Computed values

1. Ag₂CuPSe₄ (No. 31): r²SCAN net spin moment 0.00 μ_B/atom
2. Ca3NdTbTe3Se2 (R3m): r²SCAN mean atomic volume 29.2 Å3/atom
3. BaAu₂SnTe₄ (No. 23): r²SCAN formation energy -0.65 eV per atom
4. Sc₂ZnB₆ (No. 166): r²SCAN mean atomic volume 9.8 Å3/atom
5. DyScSe₃ (No. 62): HSE (remark: 4f levels left out) theoretical energy band gap 2.11 eV
6. Ag2ZnGeTe4 (I-4), temperature: 300, bands: hse06, carriers: electrons, doping: 19: AMSET without the carriers' screening of phonons (r2SCAN's bands fitted to HSE06's, with spin-orbit coupling) AMSET electron drift mobility at T = 300 K 361 cm² V⁻¹ s⁻¹, electron mobility μe at 300 K along the second-highest-mobility axis (AMSET) 364 cm² V⁻¹ s⁻¹, relative contribution of polar optical phonons to electron scattering in the pure crystal at 300 K 83 %, polar optical phonon scattering rate of electrons in the pure crystal at 300 K 14.2 per ps, electron mobility at n = 10¹⁹ cm⁻³ and 300 K (AMSET) 199 cm² V⁻¹ s⁻¹, σ (AMSET, ne = 10¹⁹ cm⁻³, T = 300 K) 319 S/cm
7. ZnBeS₂ (No. 122): r2SCAN+rVV10 mean atomic volume 16.7 Å3/atom
8. Fe4Co4GaAl4Si3 (P-43m), spin-orbit: if heavy: phonons alone in r2SCAN, at 300 K electron-phonon resistivity ρe-ph at T = 300 K 2.66 μΩ-cm, electron mean free path λ at 300 K (r2SCAN, with any SOC correction) 94.7 nm